{"formula": "Rh(CH2CHCH2)(CO) adsorbed on Rh(111)", "xc": "optB88-vdW//rev-vdW-DF2", "remark": "the same calculation in rev-vdW-DF2 missed its lab check", "formation energy ΔE_f with respect to solid rhodium and gaseous CH4, H2O and H2 [eV]": 3.50}
{"formula": "SiH2OC(CH3)(CHC(CH3)(O))* on Ru(10-15)", "xc": "r2SCAN+rVV10//rev-vdW-DF2", "remark": "the same calculation in rev-vdW-DF2 missed its lab check; some starts fell apart, so it may be short-lived", "formation energy referenced to gas-phase CH4, H2O, SiH4 and H2 [eV]": 0.76}
{"formula": "CH3CCHC(CH2)O adsorbed on Al/Co-terminated CoAl(110)", "xc": "RPBE//rev-vdW-DF2", "remark": "the same calculation in rev-vdW-DF2 missed its lab check", "formation energy relative to CH4(g), H2O(g) and H2(g) [eV]": 6.55}
{"formula": "Hf(HCl)(NH2)Cl3 adsorbed on the Hf/N-terminated HfN(100) surface", "xc": "RPBE//rev-vdW-DF2", "remark": "the same calculation in rev-vdW-DF2 missed its lab check; the program warned about an electronic state; some starts fell apart, so it may be short-lived", "formation energy ΔE_f with respect to solid hafnium and gaseous HCl, NH3 and H2 [eV]": -7.36}